{"formula": "orthorhombic Hg4Br5ClI2", "sg": "Fmm2", "xc": "r2SCAN+D4", "remark": "doubtful: it includes the strain energy of another functional's geometry", "ΔH_mix relative to Hg2Br3I (Pmm2) and Hg2Cl3I (Pmm2) [meV per atom]": 1.082}